Computed values

With r²SCAN + Landauer transport, we obtain for the Σ7 (321)[-111] symmetric tilt grain boundary in fcc Al (remark: this method missed its lab check) a specific resistance of 0.377 fΩ m², a 1 − T̄ (T̄ = mean electron transmission probability) of 34.5 % and a ballistic Landauer conductance per unit area of 0.9156 ×10¹⁵ S/m².

With DFT-PBEsol, we obtain for coherently strained Re on Pd(110) (remark: the same calculation in r2SCAN+rVV10 missed its lab check on wetting) an incremental formation energy per atom of layer 1 vs. unstrained bulk metal (negative values indicate wetting) of 1.47 eV, a layer-resolved formation energy per atom, ML 2, relative to unstrained bulk metal of -0.32 eV, a layer-resolved formation energy per atom, ML 3, relative to unstrained bulk metal of -0.13 eV, a Δγ for the first monolayer, bulk-metal reference of 2.21 J/m², a binding energy per atom of the first monolayer relative to free atoms (positive = bound) of 7.32 eV and a ΔE_bury per atom (first ML beneath one substrate layer) of -1.14 eV.

Calculations on the (110) bcc Mo/(111) fcc Cu junction incorporating 45.2 interfacial O atoms per nm² of contact area (bottom-to-top order, 11:14 surface-cell match, maximum strain 1.7%, 4° twist between close-packed rows of successive crystals) with r²SCAN + Landauer transport (remark: this method missed its lab check on sharp joins of pure metals; an idealized interface; a lower structure may exist) yield a specific resistance for spin-up electrons of 199 fΩ m² and a spin-down areal resistance of 29.5 fΩ m².

Calculations on a metal with a share of the trapped electrons at an O vacancy holding one H (charge -1; with two electrons trapped on metals) in amorphous In-Ga-Zn oxide (In:Ga:Zn = 2:1:2) with LAK on r²SCAN geometries (remark: such values missed their lab check, which had only other elements; a learned potential made the glass; some sites may ionize in a larger cell; some sites aren't minima in HSE06; some sites include a lasting rearrangement of the glass; most sites are probably less stable than at charge +1) yield an average absolute ¹¹⁵In quadrupole coupling constant C_Q over 10 sites occupied by In of 258 MHz, a smallest absolute ¹¹⁵In quadrupole coupling constant C_Q among 10 sites where the atom is In of 164 MHz, a maximum magnitude of the ¹¹⁵In quadrupolar coupling constant C_Q over 10 In sites of 405 MHz and a variability (1 SD) in the magnitude of the ¹¹⁵In QCC (C_Q) across 10 In-occupied sites of 77 MHz.

With r²SCAN ΔSCF, we obtain for an arsenic–boron defect pair (As_Si–B_Si) in alpha-quartz SiO₂ [P3₂21] (charge 0, atom: O with 1 As at 1.64 Å and 1 B at 1.71 Å, 1.6 Å from the defect) (remark: such values missed their lab check) an O 1s BE shift vs. pristine crystal of -0.29 eV, an O 1s BE shift due to initial-state effects, relative to the perfect lattice of 0.52 eV and a core-hole screening component of the oxygen 1s XPS chemical shift vs. the defect-free crystal of -0.81 eV.

Calculations on the gas-phase reaction SiCl3OCH(CH2N(CH3)2)(CH3) → CH3N(CH3)CH2C(CH3)O + SiHCl3 with r²SCAN-D4//PBE0-D3(BJ) (remark: not checked against measurements) yield a ΔHr(T = 298 K) of 174.8 kJ/mol.

Calculations on a calcium-for-aluminum substitution in wurtzite AlN (overall spin moment 2 μB when the defect charge is +1, 1 μB when it is 0) with DD-r²SCAN (remark: such values missed their lab check) yield an emission FWHM at 0 K for electron capture in charge state +1 of 0.53 eV.

Calculations on the reaction CH3OH* → CH3O* + H* on Ir(211) with rev-vdW-DF2 (remark: not checked against measurements) yield a ΔE_rxn (species adsorbed separately) of -0.77 eV.